Simulation summary

## Si0.55Al0.45O0.906N0.579 glass
r²SCAN with HSE06's shift results
remark: a learned potential made the glass
theoretical optical band gap Eg from the Tauc plot: 5.183 eV
real part of the refractive index at 633 nm: 1.778

## 79SnO2–21SiO2 glass (mol%)
r²SCAN with HSE06's shift results
remark: a learned potential made the glass
theoretical optical band gap Eg from the Tauc plot: 2.664 eV
real part of the refractive index at 633 nm: 1.955

## 88.9HfO2–7.8Sc2O3–3.3Y2O3 glass (mol%)
r²SCAN with HSE06's shift results
remark: a learned potential made the glass
theoretical optical band gap Eg from the Tauc plot: 5.398 eV
real part of the refractive index at 633 nm: 2.091

## 42SnO2–30MgO–20ZrO2–8ZnO glass (mol%)
r²SCAN with HSE06's shift results
remark: a learned potential made the glass
theoretical optical band gap Eg from the Tauc plot: 3.493 eV
real part of the refractive index at 633 nm: 1.987

## Si0.79Ca0.21O0.615N0.783 glass
r²SCAN with HSE06's shift results
remark: a learned potential made the glass
theoretical optical band gap Eg from the Tauc plot: 5.020 eV
real part of the refractive index at 633 nm: 1.825

## Al0.52La0.48O0.734N0.51 glass
r²SCAN with HSE06's shift results
remark: a learned potential made the glass
theoretical optical band gap Eg from the Tauc plot: 3.646 eV
real part of the refractive index at 633 nm: 2.147

## 58Al2O3–42Bi2O3 glass (mol%)
r²SCAN with HSE06's shift results
remark: a learned potential made the glass
theoretical optical band gap Eg from the Tauc plot: 3.835 eV
real part of the refractive index at 633 nm: 2.068

## amorphous Zr52Pb48 oxide
r²SCAN with HSE06's shift results
remark: a learned potential made the glass
theoretical optical band gap Eg from the Tauc plot: 3.303 eV
real part of the refractive index at 633 nm: 2.286

## Zr0.54Si0.46O1.634N0.244 glass
r²SCAN with HSE06's shift results
remark: a learned potential made the glass
theoretical optical band gap Eg from the Tauc plot: 4.378 eV
real part of the refractive index at 633 nm: 1.971

## 49Al2O3–30P2O5–21B2O3 glass (mol%)
r²SCAN with HSE06's shift results
remark: a learned potential made the glass
theoretical optical band gap Eg from the Tauc plot: 7.006 eV
real part of the refractive index at 633 nm: 1.537

## amorphous Al55Na27Zr18 oxide
r²SCAN with HSE06's shift results
remark: a learned potential made the glass
theoretical optical band gap Eg from the Tauc plot: 5.657 eV
real part of the refractive index at 633 nm: 1.701

## 78TiO2–22BaO glass (mol%)
r²SCAN with HSE06's shift results
remark: a learned potential made the glass
theoretical optical band gap Eg from the Tauc plot: 4.275 eV
real part of the refractive index at 633 nm: 2.193